At the r2SCAN+rVV10 level, the band of the bend of OH bonded to Hf and Si (one mode per cell) at the reacting site after the step Hf-O-H* + Ti(OMe)4 → Hf-O-Ti(OMe)3* + MeOH (earlier: HfCl4 binds at O-H and loses Cl as HCl, then H2O replaces the grafted group's Cl with OH, releasing HCl (three times)) on alpha-cristobalite SiO2 (101) surface carrying 4.9 × 10¹⁴ single silanols/cm² (A_cell = 1.6 nm²) (remark: such values missed their lab check in r2SCAN+rVV10; the product may have lower forms) shows a vibrational frequency in the harmonic approximation of 1015 cm^-1.